DFT results

fluorinated (-111)-oriented slab of monoclinic HfO2 with 18.3 × 10¹⁴ fluorine atoms per cm², reaction Hf(OiPr)* + F* + iPrOH(g) → Hf(OiPr)2* + HF(g) at a top Hf atom (originally bonded to 6 F; already out on the surface, 6.3 Å from its lattice site), with surface reconstruction, 1.31 nm² surface cell; ωB97M-V//r²SCAN+rVV10 (remark: not checked against measurements; a state may be metastable; includes a rearrangement of the surface; the surface has many rebuilt forms, and lower ones may exist; the surface is metastable, as it has a lower form); reaction energy of the ligand's uptake: -0.32 eV
F-terminated α-Al2O3(0001) (10.2 F/nm²), reaction Al(acac)* + F* + Sn(acac)2(g) → Al(acac)2* + SnF(acac)(g) at a top Al atom (originally bonded to 3 F and 3 O), with surface reconstruction, 1.37 nm² surface cell; r²SCAN+rVV10 (remark: not checked against measurements; crowded by its periodic images; the surface has many rebuilt forms, and lower ones may exist); reaction energy of the ligand's uptake: -0.70 eV
GaF3 in the amorphous phase, reaction Ga* + F* + Zn(C2H5)2(g) → Ga(C2H5)* + ZnF(C2H5)(g) at a top Ga atom (originally bonded to 5 F), surface unit cell of 1.39 nm²; HSE06-D3(BJ)//r²SCAN+rVV10 (remark: not checked against measurements; one site of one small amorphous model); reaction energy of the ligand's uptake: -0.99 eV
α-AlF3(11-20), reaction Al(py)* + pyridine(g) → Al(py)2* (py = pyridine) at a top Al atom (originally bonded to 5 F), 1.39 nm² cell; ωB97M-V//r²SCAN+rVV10 (remark: not checked against measurements; a state may be metastable); reaction energy of the ligand's uptake: -1.58 eV
ZrF4 (β polymorph), (-111) surface, reaction Zr(NMe2)3* + F* + Ga(NMe2)3(g) → Zr(NMe2)4* + GaF(NMe2)2(g) at a top Zr atom (originally bonded to 6 F), surface unit cell of 1.80 nm²; ωB97M-V//r²SCAN+rVV10 (remark: not checked against measurements; a state may be metastable); reaction energy of the ligand's uptake: 0.61 eV
GaN(0001) with three Cl for every four top Ga atoms, reaction Ga(acac)* + Cl* + Hacac(g) → Ga(acac)2* + HCl(g) at a top Ga atom (originally bonded to 3 N and 2 Cl), surface unit cell of 1.05 nm²; r²SCAN+rVV10 (remark: not checked against measurements; a state may be metastable; the polar slab has an unscreened field); reaction energy of the ligand's uptake: 2.65 eV
ZrF4 in the amorphous phase, reaction Zr(C2H5)* + F* + C2H6(g) → Zr(C2H5)2* + HF(g) at a top Zr atom (originally bonded to 6 F), surface unit cell of 1.39 nm²; rev-vdW-DF2//r²SCAN+rVV10 (remark: not checked against measurements; one site of one small amorphous model); reaction energy of the ligand's uptake: 2.54 eV
anatase TiO2(101) fluorinated to 10.3 F per nm², reaction TiI* + F* + SiI4(g) → TiI2* + SiFI3(g) at a top Ti atom (originally bonded to 4 O and 2 F), surface unit cell of 1.16 nm²; rev-vdW-DF2//r²SCAN+rVV10 (remark: not checked against measurements; a state may be metastable); reaction energy of the ligand's uptake: 0.15 eV
CuCl(110) slab, reaction Cu* + Cl* + H2(g) → CuH* + HCl(g) at a top Cu atom (originally bonded to 3 Cl), surface unit cell of 1.60 nm²; ωB97M-V//r²SCAN+rVV10 (remark: not checked against measurements; the whole slab distorted, so it may not be the real surface); reaction energy of the ligand's uptake: 0.47 eV